With r2SCAN, we obtain for Mo4ZnSnB4 [I-42m] a net magnetization of 0.00 μB/atom. With r2SCAN+D4, we obtain for Bi₂Ge₃Se₆ [P2₁/m] a net magnetization of 0.00 μB/atom. With r2SCAN+rVV10, we obtain for Na₂Sn(SH)₆ [R-3] a net magnetization of 0.00 μB/atom. Calculations on HgCd₂ZnTe₄ [P-4m2] with r2SCAN+rVV10 yield a net magnetization of 0.00 μB/atom. With r2SCAN, we obtain for ZnScAlO₄ [P2/m] a net magnetization of 0.00 μB/atom. Calculations on Ti2CuSb3 [P-4m2] with r2SCAN (remark: the magnetic order is undecided) yield a net magnetization of 0.07 μB/atom. With HSE06, we obtain for SrCu7Mn4AlGe3Se16 [P1] a net magnetization of 0.00 μB/atom. With r2SCAN+rVV10, we obtain for Li₄In₆Se₁₁ [C2] a net magnetization of 0.00 μB/atom. Calculations on Ti2NH [I41/amd] with r2SCAN yield a net magnetization of 0.00 μB/atom. Calculations on HfTa₃Sn₂C₃ [P3m1] with r2SCAN+rVV10 yield a net magnetization of 0.00 μB/atom. With HSE06, we obtain for Na2MgGeO4 [Pc] a net magnetization of 0.00 μB/atom. Calculations on SrCa₃Zr₄O₁₂ [R3] with r2SCAN yield a net magnetization of 0.00 μB/atom.